DFT results

formula & system & method & remark & Al(3p) character of the attached electron's orbital at the anion's equilibrium geometry [%] & Al(3s) character of the attached electron's orbital at the anion's equilibrium geometry [%] & H(1s) character of the attached electron's orbital at the anion's equilibrium geometry [%] & N(2p) character of the attached electron's orbital at the anion's equilibrium geometry [%] & C(2s) character of the attached electron's orbital at the anion's equilibrium geometry [%] & proportion of the added electron's orbital lying outside the occupied shells of the free atoms at the optimized anion geometry [%] \\
\hline
gaseous AlMe2(NC4H8) & name: dimethyl(pyrrolidino)aluminium & ωB97M-V//ωB97X-D3(BJ) & the ion is at best metastable & 44 & 14 & 8 & 4 & 4 & 21 \\